Crystal, Symmetry, Theory, Result
VHfSe₂Te₂, #187, BEEF-vdW, elastic stiffness c44 3.82 GPa; largest atomic spin magnetic moment 1.262 Bohr magnetons
ordered In₀.₈Al₀.₂As, #160, PET-OMAD-S (machine-learned potential), elastic stiffness c44 22.49 GPa; Poisson's ratio (Hill) 0.295; empirical-model Hv 3.933 GPa; longitudinal wave speed cL in a polycrystal 4.126 km s⁻¹; polycrystalline transverse sound velocity 2.224 km s⁻¹; elastic-constant Debye temperature TD 245.9 K
ZrTeHCl, #160, SevenNet-0+D3(BJ) (machine-learned potential), elastic stiffness c44 7.33 GPa; Poisson's ratio (Hill) 0.334
ordered In₀.₈Ga₀.₂As₀.₈Sb₀.₂, #119, GGA-PBEsol, elastic stiffness c44 33.89 GPa; Poisson's ratio (Hill) 0.293; empirical-model Hv 3.945 GPa; longitudinal wave speed cL in a polycrystal 3.993 km s⁻¹; polycrystalline transverse sound velocity 2.162 km s⁻¹; elastic-constant Debye temperature TD 235.9 K
RbCs₂Br₃, #164, MACE-MPA-0 (machine-learned potential), elastic stiffness c44 7.33 GPa; Poisson's ratio (Hill) 0.299; longitudinal wave speed cL in a polycrystal 2.283 km s⁻¹; polycrystalline transverse sound velocity 1.223 km s⁻¹; elastic-constant Debye temperature TD 112.5 K
ZrTiSn2C4, P3m1, PET-OMat-S (machine-learned potential), elastic stiffness c44 27.70 GPa; Poisson's ratio (Hill) 0.335; longitudinal wave speed cL in a polycrystal 5.924 km s⁻¹; polycrystalline transverse sound velocity 2.952 km s⁻¹; elastic-constant Debye temperature TD 393.2 K
ScZrZnCd, I4/mmm, PET-MAD-S 1.6 (machine-learned potential), elastic stiffness c44 56.59 GPa; Poisson's ratio (Hill) 0.350; longitudinal wave speed cL in a polycrystal 4.286 km s⁻¹; polycrystalline transverse sound velocity 2.056 km s⁻¹; elastic-constant Debye temperature TD 252.7 K
Zn₂AsBr, #122, PET-MAD-S 1.6 (machine-learned potential), elastic stiffness c44 21.02 GPa; Poisson's ratio (Hill) 0.315; longitudinal wave speed cL in a polycrystal 3.699 km s⁻¹; polycrystalline transverse sound velocity 1.922 km s⁻¹; elastic-constant Debye temperature TD 219.0 K
SnCsSb, #160, PET-OMat-S+D3(BJ) (machine-learned potential), elastic stiffness c44 14.92 GPa; Poisson's ratio (Hill) 0.257; longitudinal wave speed cL in a polycrystal 2.838 km s⁻¹; polycrystalline transverse sound velocity 1.623 km s⁻¹; elastic-constant Debye temperature TD 155.6 K
HfNbCAl, #186, MACE-MPA-0 (machine-learned potential), elastic stiffness c44 100.5 GPa; Poisson's ratio (Hill) 0.250; longitudinal wave speed cL in a polycrystal 5.832 km s⁻¹; polycrystalline transverse sound velocity 3.366 km s⁻¹; elastic-constant Debye temperature TD 443.6 K
Al₃PtRu₂, #123, PET-OMat-S (machine-learned potential), elastic stiffness c44 99.17 GPa; Poisson's ratio (Hill) 0.291; longitudinal wave speed cL in a polycrystal 5.748 km s⁻¹; polycrystalline transverse sound velocity 3.120 km s⁻¹; elastic-constant Debye temperature TD 431.6 K
ZrGe₂O₆, #162, rigid-ion Morse (force field), elastic stiffness c44 175.7 GPa; Poisson's ratio (Hill) 0.262; longitudinal wave speed cL in a polycrystal 8.914 km s⁻¹; polycrystalline transverse sound velocity 5.062 km s⁻¹; elastic-constant Debye temperature TD 766.5 K
WTiHfN₃, #107, MACE-MPA-0 (machine-learned potential), elastic stiffness c44 60.02 GPa; Poisson's ratio (Hill) 0.341; longitudinal wave speed cL in a polycrystal 5.869 km s⁻¹; polycrystalline transverse sound velocity 2.883 km s⁻¹; elastic-constant Debye temperature TD 436.4 K
LiAgIn2Se4, I-4, MACE-MPA-0+D3(BJ) (machine-learned potential), elastic stiffness c44 19.83 GPa; maximum zone-centre phonon frequency ω_max of the modelled cell 362.3 cm^-1; Poisson's ratio (Hill) 0.363; longitudinal wave speed cL in a polycrystal 3.366 km s⁻¹; polycrystalline transverse sound velocity 1.559 km s⁻¹; elastic-constant Debye temperature TD 175.2 K
ordered K₀.₅Na₀.₅AgSe, #164, PET-OMAD-S (machine-learned potential), elastic stiffness c44 12.98 GPa; Poisson's ratio (Hill) 0.281; longitudinal wave speed cL in a polycrystal 3.259 km s⁻¹; polycrystalline transverse sound velocity 1.799 km s⁻¹; elastic-constant Debye temperature TD 206.9 K
K2RbNbO4, I-4, MACE-MPA-0 (machine-learned potential), elastic stiffness c44 10.55 GPa; Poisson's ratio (Hill) 0.353; longitudinal wave speed cL in a polycrystal 3.862 km s⁻¹; polycrystalline transverse sound velocity 1.843 km s⁻¹; elastic-constant Debye temperature TD 215.9 K
MgPt4AgSb, P4/mmm, PET-OMat-S (machine-learned potential), elastic stiffness c44 58.60 GPa; Poisson's ratio (Hill) 0.339; longitudinal wave speed cL in a polycrystal 3.929 km s⁻¹; polycrystalline transverse sound velocity 1.940 km s⁻¹; elastic-constant Debye temperature TD 248.7 K
CaSn2S3, I4/mmm, PET-OMAD-S (machine-learned potential), elastic stiffness c44 10.31 GPa; Poisson's ratio (Hill) 0.312; longitudinal wave speed cL in a polycrystal 4.560 km s⁻¹; polycrystalline transverse sound velocity 2.386 km s⁻¹; elastic-constant Debye temperature TD 277.9 K
In₄Al₂PBi₅, #156, PET-OMAD-S (machine-learned potential), elastic stiffness c44 14.59 GPa; Poisson's ratio (Hill) 0.335; longitudinal wave speed cL in a polycrystal 2.988 km s⁻¹; polycrystalline transverse sound velocity 1.490 km s⁻¹; elastic-constant Debye temperature TD 154.2 K
W₃Ti₃Ge₂Si, #189, MACE-MPA-0 (machine-learned potential), elastic stiffness c44 103.4 GPa; maximum zone-centre phonon frequency ω_max of the modelled cell 489.8 cm^-1; Poisson's ratio (Hill) 0.307; longitudinal wave speed cL in a polycrystal 5.604 km s⁻¹; polycrystalline transverse sound velocity 2.960 km s⁻¹; elastic-constant Debye temperature TD 394.8 K
CuV₂C, #160, PET-OMAD-S (machine-learned potential), elastic stiffness c44 65.46 GPa; Poisson's ratio (Hill) 0.309; longitudinal wave speed cL in a polycrystal 6.499 km s⁻¹; polycrystalline transverse sound velocity 3.417 km s⁻¹; elastic-constant Debye temperature TD 510.4 K
InPd₆Sb, #187, PET-OMat-S (machine-learned potential), elastic stiffness c44 29.11 GPa; Poisson's ratio (Hill) 0.370; longitudinal wave speed cL in a polycrystal 4.267 km s⁻¹; polycrystalline transverse sound velocity 1.940 km s⁻¹; elastic-constant Debye temperature TD 255.8 K
Al₂Ga₄InSb₇, #160, PET-OMat-S (machine-learned potential), elastic stiffness c44 23.38 GPa; Poisson's ratio (Hill) 0.248; empirical-model Hv 3.962 GPa; longitudinal wave speed cL in a polycrystal 3.966 km s⁻¹; polycrystalline transverse sound velocity 2.296 km s⁻¹; elastic-constant Debye temperature TD 241.6 K
CuMgBa₂, #160, MACE-MPA-0 (machine-learned potential), elastic stiffness c44 5.41 GPa; Poisson's ratio (Hill) 0.261; longitudinal wave speed cL in a polycrystal 2.194 km s⁻¹; polycrystalline transverse sound velocity 1.248 km s⁻¹; elastic-constant Debye temperature TD 119.1 K